When the gas-phase reaction WO2F2 → WO2F + F is calculated with PBE0-D3(BJ), the reaction enthalpy at 298 K is 572.8 kJ/mol and the reaction entropy at 298 K and 1 bar is 154 J/(mol K).
When the gas-phase reaction AlH2(acac) → AlH2 + acac (acac: acetylacetonate) is calculated with ωB97M-V//PBE0-D3(BJ) (remark: not checked against measurements), the reaction enthalpy at 298 K is 578.6 kJ/mol.
We ran CCSD(T)//ωB97X-D3(BJ) on the gas-phase oxygen transfer RhCl3 + N2O → RhOCl3 + N2 (remark: the same calculation in ωB97M-V missed its lab check on transition metals' reaction enthalpies; a ground state's spin is unsure) and found that its reaction enthalpy at 298 K is -155.5 kJ/mol.
We ran ωB97M(2)//PBE0-D3(BJ) on the gas-phase reaction Mo(OEt)6 → Mo(OH)(OEt)5 + C2H4 (remark: not checked against measurements) and found that its reaction enthalpy at 298 K is 79.6 kJ/mol.
When the gas-phase reaction CH3CH(CH3)CH3 → CH3C(CH2)CH3 + H2 is calculated with CCSD(T)//PBE0-D3(BJ) (remark: not checked against measurements), the reaction enthalpy at 298 K is 118.9 kJ/mol.
We ran r2SCAN+rVV10//PBE0-D3(BJ) on the gas-phase reaction Al(CH3CH(CH2)CH3)2(CH3) → Al(CH3CH(CH2)CH3)2 + CH3 (remark: not checked against measurements) and found that its reaction enthalpy at 298 K is 321.3 kJ/mol.
When the gas-phase reaction CoCp(chd) + H2 → CoH(chd) + CpH (chd: 1,3-cyclohexadiene) is calculated with r2SCAN-D4//PBE0-D3(BJ) (remark: not checked against measurements), the reaction enthalpy at 298 K is 237.8 kJ/mol.
When the gas-phase reaction CH2CHCHCCH2 → CH2CCHCCH + H2 is calculated with ωB97M(2)//PBE0-D3(BJ) (remark: not checked against measurements), the reaction enthalpy at 298 K is 185.0 kJ/mol.
We ran PW6B95-D3(BJ)//ωB97X-D3(BJ) on the gas-phase ligand exchange Cu(Me-amd) + Si2H6 → CuH + CH3NC(CH3)N(CH3)SiH2SiH3 (Me-amd: N,N'-dimethylacetamidinate) (remark: not checked against measurements) and found that its reaction enthalpy at 298 K is -11.4 kJ/mol.
We ran ωB97M-V//PBE0-D3(BJ) on the gas-phase reaction Rh(hfac)(C2H4)2 + H2 → RhH(C2H4)2 + Hhfac (hfac: hexafluoroacetylacetonato) (remark: not checked against measurements) and found that its reaction enthalpy at 298 K is 152.1 kJ/mol, its Gibbs energy of reaction at 298 K and 1 bar is 125 kJ/mol, its Gibbs energy of reaction at 500 K and 1 bar is 106 kJ/mol and its Gibbs energy of reaction at 700 K and 1 bar is 87 kJ/mol.
We ran optB88-vdW//PBE0-D3(BJ) on the gas-phase reaction cyclo[CH2CHCHCH2CHCHCHCH] → cyclo[CH2CHCHCHCHCHCHCH] + H and found that its reaction enthalpy at 298 K is 286.9 kJ/mol.
We ran ωB97M(2)//PBE0-D3(BJ) on the gas-phase reaction AlMe2Cl + H2O → AlMe2(OH) + HCl (remark: not checked against measurements) and found that its reaction enthalpy at 298 K is 28.4 kJ/mol.
We ran PW6B95-D3(BJ)//ωB97X-D3(BJ) on the gas-phase oxidative addition RhCp(CO) + CH3CH2I → Rh(C2H5)CpI(CO) (remark: the same calculation in ωB97M-V missed its lab check on transition metals' reaction enthalpies) and found that its reaction enthalpy at 298 K is -186.6 kJ/mol.
When the gas-phase addition WOF4 + HCl → W(OH)ClF4 is calculated with r2SCAN-D4//ωB97X-D3(BJ) (remark: not checked against measurements), the reaction enthalpy at 298 K is -17.2 kJ/mol.
When the gas-phase reaction MoOI4 → MoOI3 + I is calculated with ωB97M(2)//PBE0-D3(BJ) (remark: not checked against measurements), the reaction enthalpy at 298 K is 64.1 kJ/mol.
When the gas-phase reaction Bi(NEtMe)3 + NH3 → Bi(NH2)(NEtMe)2 + HNEtMe is calculated with CCSD(T)//PBE0-D3(BJ) (remark: not checked against measurements), the reaction enthalpy at 298 K is 8.2 kJ/mol.
When the gas-phase reaction PtCl2(CO)2 → PtCl2(CO) + CO is calculated with rev-vdW-DF2//PBE0-D3(BJ) (remark: not checked against measurements), the reaction enthalpy at 298 K is 175.4 kJ/mol.
We ran r2SCAN+rVV10//PBE0-D3(BJ) on the gas-phase reaction SiFI3 → SiFI2 + I and found that its reaction enthalpy at 298 K is 276.2 kJ/mol.
We ran r2SCAN-D4//PBE0-D3(BJ) on the gas-phase reaction CH3N(CH3)CH2CH2NCH2 → CH3N(CH3)CH2CH2 + CH2N (remark: not checked against measurements) and found that its reaction enthalpy at 298 K is 269.7 kJ/mol.
When the gas-phase reaction Al(N(CH3)2)2Cl → Al(N(CH3)2)2 + Cl is calculated with ωB97M(2)//PBE0-D3(BJ) (remark: not checked against measurements), the reaction enthalpy at 298 K is 508.3 kJ/mol.
When the gas-phase reaction Al(NEt2)3 + NH3 → Al(NH2)(NEt2)2 + HNEt2 is calculated with ωB97M(2)//PBE0-D3(BJ) (remark: not checked against measurements), the reaction enthalpy at 298 K is -4.1 kJ/mol.
We ran PBE0-D3(BJ) on the gas-phase reaction GeH3(nPr) → GeH2 + C3H8 (remark: not checked against measurements) and found that its reaction enthalpy at 298 K is 140.1 kJ/mol and its reaction entropy at 298 K and 1 bar is 148 J/(mol K).
When the gas-phase reaction PBr3 + H2O → PBr2(OH) + HBr is calculated with PBE0-D3(BJ) (remark: not checked against measurements), the reaction enthalpy at 298 K is -8.1 kJ/mol and the reaction entropy at 298 K and 1 bar is 2 J/(mol K).
When the vapor-phase conversion of HfCl₄ and SiH₂Cl₂ into HfHCl₃ and SiHCl₃ by exchange of ligands is calculated with ωB97M-V//ωB97X-D3(BJ) (remark: not checked against measurements), the reaction enthalpy at 298 K is 100.1 kJ/mol, the Gibbs energy of reaction at 100 °C and 1 bar is 96.6 kJ/mol, the Gibbs energy of reaction at 200 °C and 1 bar is 95.4 kJ/mol, the Gibbs energy of reaction at 300 °C and 1 bar is 94.0 kJ/mol and the Gibbs energy of reaction at 400 °C and 1 bar is 92.6 kJ/mol.
When the addition WOF₄(g) + H₂O(g) → W(OH)₂F₄(g) is calculated with PBE0-D3(BJ)//ωB97X-D3(BJ) (remark: not checked against measurements), the reaction enthalpy at 298 K is -21.7 kJ/mol.
When the reaction of SiH₂Cl₂ with N₂H₄ to form SiHCl₂NHNH₂ and H₂ in the gas phase is calculated with PBE0-D3(BJ)//ωB97X-D3(BJ), the reaction enthalpy at 298 K is -60.8 kJ/mol.
When the gas-phase reaction HfCp2Cl2 + SiF(OH)(OSiH3)2 → Hf(OSiF(OSiH3)2)CpCl2 + CpH (second reactant: a molecular model of a silanol beside a fluoride; surface modeled: silica) is calculated with ωB97M-V//ωB97X-D3(BJ) (remark: not checked against measurements), the reaction enthalpy at 298 K is -21.3 kJ/mol, the Gibbs energy of reaction at 100 °C and 1 bar is -18.6 kJ/mol, the Gibbs energy of reaction at 200 °C and 1 bar is -16.8 kJ/mol, the Gibbs energy of reaction at 300 °C and 1 bar is -14.7 kJ/mol and the Gibbs energy of reaction at 400 °C and 1 bar is -12.4 kJ/mol.
We ran r2SCAN-D4//PBE0-D3(BJ) on the gas-phase reaction SiH3Br → SiH3 + Br (remark: not checked against measurements) and found that its reaction enthalpy at 298 K is 373.8 kJ/mol.
When the gas-phase reaction MoOBr2 → MoBr2 + O is calculated with RPBE//PBE0-D3(BJ) (remark: not checked against measurements), the reaction enthalpy at 298 K is 672.3 kJ/mol.
We ran PW6B95-D3(BJ)//ωB97X-D3(BJ) on the gas-phase reaction CH3C(O)OH + SiF(OSiH3)3 → HF + Si(OSiH3)3(OC(O)(CH3)) (second reactant: a molecular model of a fluoride; surface modeled: silica) (remark: not checked against measurements) and found that its reaction enthalpy at 298 K is 36.9 kJ/mol.
We ran PW6B95-D3(BJ)//ωB97X-D3(BJ) on the vapor-phase conversion of MoOF₄ and AlH(CH₃)₂ into MoH(O)F₃ and Al(CH₃)₂F by exchange of ligands (remark: not checked against measurements) and found that its reaction enthalpy at 298 K is -85.0 kJ/mol.
We ran PW6B95-D3(BJ)//ωB97X-D3(BJ) on the gas-phase addition VOCl3 + NH3 → V(NH2)(OH)Cl3 (remark: not checked against measurements) and found that its reaction enthalpy at 298 K is 88.4 kJ/mol.